According to r2SCAN+rVV10, Rb2K3NaBr6 (C2/m) has a Rb 4p PDOS per atom integrated over occupied states of 6.0, an occupied Rb 4p band center relative to the valence band maximum of -8.66 eV, a K 3p PDOS per atom integrated over occupied states of 6.0, an occupied K 3p band center relative to the valence band maximum of -11.51 eV, a Br 4p PDOS per atom integrated over occupied states of 5.8 and an occupied Br 4p band center relative to the valence band maximum of -0.53 eV.
According to r2SCAN meta-GGA, Ba₄Pt₃ (I-43d) has a Ba 5p PDOS per atom integrated over occupied states of 6.0, a band center ε_5p − E_F of occupied Ba states of -13.92 eV, a Pt 5d PDOS per atom integrated over occupied states of 9.5 and a band center ε_5d − E_F of occupied Pt states of -2.65 eV.
According to r2SCAN meta-GGA, Sc₅Ir₂In₄ (Pbam) has an average Sc Bader charge of 1.49 e, an average Ir Bader charge of -2.00 e and an average In Bader charge of -0.86 e.
At the r2SCAN meta-GGA level, Fe₃NiRh₁₂ (P4/mmm) shows an electric field gradient (EFG) V_zz at nickel nuclei of 0.34 ×10²¹ V/m², a Ni-site field-gradient asymmetry parameter of 0.00, a size of the Ni NMR quadrupolar coupling C_Q of 1.32 MHz and a highest nuclear quadrupole resonance frequency of nickel of 0.661 MHz.
At the r2SCAN+rVV10 level, InAlSe2 (I4/mcm) shows an unscreened intraband plasma energy of 1.55 eV, a smallest principal value of unscreened ħω_p of 1.02 eV, a position of the lowest plasmon resonance of 15.65 eV, an opaque-surface solar absorptance α_sol of 70 %, a daylight transmission at 10 nm thickness of 66 % and a spectral width of the hyperbolic regime of 0.00 eV.
According to r2SCAN+rVV10, C₂₀H₁₈N₂O₂S₂ (P-1) has a formation energy per atom of -0.09 eV atom⁻¹.
According to r2SCAN+rVV10, TlBSe₄ (C2/c) has an in-plane conduction-band effective mass of 0.45 m₀, a density-of-states mass of conduction electrons of 1.4 m₀, an effective DOS N_c (T = 300 K) of 4e+19 cm⁻³, an E_CB2 − E_CB1 of 0.53 eV, a hole effective mass m_p* of 1.1 m₀ and an in-plane hole mass of 0.91 m₀.
According to r2SCAN meta-GGA, YPd₆Au₂ (P4₂/mnm) has a distance between nearest palladium atoms of 2.77 Å, a minimum Pd–Au interatomic distance of 2.79 Å and a minimum Y–Pd interatomic distance of 2.85 Å.